Calculated properties

compound; symmetry; system; method; remark; result
gaseous RuBr2(CO)2; -; name: dibromodicarbonylruthenium; G0W0@ωB97X-D3(BJ)//ωB97X-D3(BJ); not checked against measurements; "IE of occupied level 7, numbered from the top with degenerate levels merged 12.8 eV; IE of occupied level 8, numbered from the top with degenerate levels merged 16.9 eV; IE of occupied level 9, numbered from the top with degenerate levels merged 17.2 eV; IE of occupied level 10, numbered from the top with degenerate levels merged 17.4 eV; IE of occupied level 11, numbered from the top with degenerate levels merged 17.7 eV; IE of occupied level 12, numbered from the top with degenerate levels merged 20.2 eV"
HfO2 in the monoclinic P21/c phase, anion-doped with S on 3.12% of anion sites; -; σ = 0, Hf32O62S2 supercell; DFT (PBEsol); not checked against measurements; "shortest pseudocubic lattice parameter 5.111 angstrom; bpc (apc ≤ bpc ≤ cpc) 5.226 angstrom; longest pseudocubic lattice parameter 5.235 angstrom"
short-circuited metal-insulator-metal stack (metal: Mo(110), insulator: wurtzite Al0.67Sc0.33N(0001)); -; 8 cation planes thick, ordered alloy with zigzag chains of the rarer cation, bcc Mo strained to fit the film, abrupt single-domain model, with 1/3 N removed and 1/3 O added for each outermost cation at its top interface, polarized toward the top interface; RPBE on r²SCAN+rVV10 geometries; not checked against measurements; electron barrier shift ΔΦe at the upper interface (nonstoichiometric minus stoichiometric) -0.53 eV
amorphous Si2N2O with one added Ca atom; -; +2 charge state, Fermi level at the middle of the gap, averaged over supercells using the most stable site in each; r2SCAN meta-GGA; "not checked against measurements; a learned potential made the glass; the guest binds to a flaw of the glass in some cells"; "insertion energy relative to bulk Ca -1.57 eV; solution energy relative to an isolated Ca atom -3.67 eV"
Cs adatom on freestanding 1T-PtSe2 (monolayer) with an isolated Pt vacancy; -; -; r²SCAN+rVV10; this method missed its lab check; "ETS − E_free atom for penetration through the sheet -0.56 eV; energy change on moving one Cs atom from the bulk to the transition state for crossing the sheet 0.22 eV; ETS for penetration vs. adatom on the pristine sheet 1.66 eV"
a-SiO2 surface at a coverage of 4.1 OH/nm²; -; band of the bend of OH bonded to Hf and Si (one mode per cell) at the reacting site after the step O-H* + O-Hf(OMe)3* → (O)2Hf(OMe)2* + MeOH (earlier: Hf(OMe)4 monomer binds at O-H and loses OMe as MeOH), supercell cross-section 1.5 nm²; r²SCAN+rVV10; "not checked against measurements; one small patch, and a learned potential made the glass; the product may have lower forms"; infrared intensity per cell for polarization perpendicular to the surface 42 km/mol
amorphous Ga-Zn oxide (Ga:Zn = 5:1); -; O atom (bonded to 3 Ga at 1.85 to 1.91 Å) (the lower in coupling of 2 such), defect-free, quenched sample 5; LAK on r²SCAN geometries; "such values missed their lab check; a learned potential made the glass"; ¹⁷O C_Q 5.31 MHz
V_O–H complex, with one H inside the vacancy, in a-InGaSnZnO (In:Ga:Sn:Zn = 2:1:1:2); -; mean over sites, Fermi level at the conduction band minimum, against ½O2 and ½H2; HISS; "a learned potential made the glass; not checked against measurements"; defect formation energy, q = +1 3.58 eV
monoclinic zirconium dioxide; P2_1/c; Ni_Zr, charge -1, spin 1/2, about C1 symmetry, nucleus: Zr with 7 O at 2.05 to 2.30 Å, 3.8 Å from the atom with the most spin; HSE06 hybrid DFT; "hardly checked against measurements for such a metal; the isotropic part lacks core polarization"; b(⁹¹Zr) (axial hf coupling, A∥ = a + 2b) 1.01 MHz
(100) surface of Si0.5Ge0.5 with each dimer capped by OH at silicon and H at germanium, the groups alternating sides along the row; -; "Zn atom (in C2H5Zn; bonded to C, and to O of the surface) of the adsorbed product of the step O-H* + ZnEt2 → O-ZnEt* + C2H6, surface coverage 0.82 nm⁻²"; r²SCAN ΔSCF on r²SCAN+rVV10 geometries; "its lab check passed, but had no case like this; one random arrangement of the alloy; its calibration, in a metal, may not carry over; the product may have lower forms"; Zn 2p3/2 core-level binding energy (CLBE, from the surface's pre-adsorption vacuum level, aligned to one measured peak) 1027.54 eV
hydroxylated monoclinic HfO2(001), with 7.6 bridging OH per nm²; -; "band of the bend of OH bonded to two Hf (the highest in wavenumber of 4 such; 3 modes per cell) at the reacting site before the step O-H* + (O)2HfCl2* → (O)3HfCl* + HCl (earlier: HfCl4 binds at O-H and loses Cl as HCl, then the grafted group loses Cl as HCl to another O-H; one surface proton had also moved), 1.1 nm² cell"; DFT (PBEsol); not checked against measurements; infrared intensity per cell for polarization perpendicular to the surface 0.4 km/mol
isolated Ir adatom on fully H-terminated diamond(111), one H per top C atom; -; -; DFT (PBEsol); "the same calculation in r2SCAN+rVV10 missed its lab check on metal adatoms; it has partly or wholly broken a bond of the surface"; adsorption energy referenced to the isolated gas-phase atom (negative if bound) -2.828 eV
4H-SiC(000-1) with one H on each top C atom; -; etch step (*Si)3CH + OH(g) → (*Si)3C• + H2O(g) (OH• taking H), 0.98 nm^2 surface supercell; HSE06-D3(BJ)//r²SCAN+rVV10; "not checked against measurements; its electronic state is in doubt; on the hexagonally stacked one of this polytype's two terraces; the gas has taken charge in one state, which semilocal DFT tends to put too low"; energy of adsorption before the reaction step (negative if bound) -0.08 eV
BAs (F-43m) with Sn on 1.56% of the B sites (5.7×10²⁰ cm⁻³); -; periodic array of neutral dopants, at the undoped r2SCAN lattice, no spin-orbit coupling; TASK on r²SCAN geometries; not checked against measurements; Fermi level position above the CBM (pristine host, same electron density, compensating jellium) 0.205 eV
amorphous InGaO_x (In/Ga = 2/1); -; "O atom (bonded to 3 In and 1 Ga; to 2 In and 1 Ga without the defect; 2.89 Å from the defect) at an O vacancy (charge 0; the missing O was bonded to 4 In; nearest metals In at 1.7 Å, In at 1.9 Å, In at 2.3 Å, In at 2.4 Å and Ga at 3.5 Å)"; r2SCAN meta-GGA; "such values missed their lab check; a learned potential made the glass; it may ionize in a larger cell"; "¹⁷O C_Q 2.57 MHz; quadrupolar asymmetry parameter ηQ 0.17"
clean wz-ZnO(10-10) surface; -; ordered monolayer of the amine C6H7N (R-NH2 → RNH2*, R = phenyl), surface density 2.98 molecules per nm², 1 in each cell; rev-vdW-DF2; "this kind of calculation missed its lab check; such changes were mostly too negative"; Φ_coated − Φ_uncoated (step in E_vac at zero band bending) -1.51 eV
(110)-oriented ZnF2 surface; -; reaction Zn* + 2 F* + en(g) → Zn vacancy + ZnF2(en)(g) (en = ethylenediamine) at a top Zn atom (originally bonded to 5 F), 1.65 nm^2 surface supercell; r²SCAN+rVV10; not checked against measurements; ΔE_overall per atom removed 2.31 eV
amorphous InGaO_x (In/Ga = 1/2); -; O atom (bonded to 2 In and 1 Ga at 1.88 to 2.16 Å), quenched sample no. 5, free of defects; r²SCAN with semicore states; "such values missed their lab check; a learned potential made the glass"; ¹⁷O C_Q 4.25 MHz
amorphous In-Ga-Zn oxide (In:Ga:Zn = 5:1:6); -; "In atom (bonded to 5 O; 3.53 Å from the defect) at an O vacancy with one H 3.7 Å away (charge -1; as H on metal; the missing O was bonded to 2 In and 2 Zn; the metals nearest to the vacant site are Zn at 1.8 Å, In at 2.0 Å, Zn at 2.3 Å, In at 2.7 Å and In at 3.4 Å)"; r2SCAN meta-GGA; "not checked against measurements; a learned potential made the glass; it may ionize in a larger cell; metals trap two of the electrons, and in HSE06 such forms are almost never as stable as charge +1; without the cell's charged background, about 0.2 eV higher per unit of positive charge; with the core hole its sign may differ"; "initial-state chemical shift of the In 1s binding energy from its mean in the defect-free film 0.12 eV; ΔEB(In 1s, initial state) with respect to the same site in the defect-free cell 0.15 eV"
amorphous InGaO_x (In/Ga = 1/5); -; "In atom (bonded to 4 O; 3.21 Å from the defect) at interstitial H (charge +1; as a hydroxyl; nearest metals Ga at 2.3 Å, Ga at 2.5 Å, Ga at 2.7 Å, In at 2.9 Å and In at 3.1 Å)"; LAK on r²SCAN geometries; "such values missed their lab check, which had only other elements; a learned potential made the glass"; ¹¹⁵In nuclear quadrupole coupling constant (C_Q) -358 MHz
InAl3As4; P-43m; Ge_As, ordered compound, μi set to the pure elements; HSE06 hybrid DFT; not checked against measurements; "defect formation enthalpy with the Fermi energy at midgap 1.49 eV; lowest-formation-energy charge state at midgap -1 e; E_f(q = 0, EF = E_VBM) 2.14 eV; E_f(q = -1, EF = E_VBM) 2.56 eV"
amorphous InGaZnO4 with 6.9 OH per nm²; -; "band of the O-H stretch of hydrogen-bonded OH bonded to Ga and In (the higher in wavenumber of 2 such; one mode per cell) at the reacting site before the step O-H* + O-WF5* → (O)2WF4* + HF (earlier: WF6 binds at O-H and loses F as HF), 1.2 nm² cell"; r²SCAN+rVV10; "such values missed their lab check in r2SCAN+rVV10; one small patch, and a learned potential made the glass; rough for a hydrogen-bonded group"; anharmonic wavenumber estimated from a Morse potential 3437 1/cm
amorphous multicomponent oxide with In, Ga and Zn cations in a mole ratio of 3:1:1; -; 14 Zn atoms, quenched sample no. 8, free of defects; r²SCAN with semicore states; "such values missed their lab check; a learned potential made the glass"; "⁶⁷Zn C_Q magnitude averaged over all sites 23.1 MHz; mean absolute ⁶⁷Zn C_Q of the 9 ZnO4 sites 23.4 MHz; mean absolute ⁶⁷Zn C_Q of the 3 ZnO5 sites 14.5 MHz"
Ru(0001) with one hcp-bound O atom per four top-layer Ru atoms (2×2 periodicity); -; "surface O atom (bonded to 3 Ru, and to Ti of the adsorbate; 0.4 Å above the adsorbate-free surface's top heavy atom) beside intact adsorbed TiBr4, surface coverage 0.99 nm⁻²"; r²SCAN on r²SCAN+rVV10 geometries; "partly dissociated, with a bond stretched by over 18%; at best metastable, as a reacted form is lower; a bond of the surface opens"; "ground-state Bader charge of O -1.02 e; Bader charge on O in the core-hole state, including the charge of the hole -0.72 e"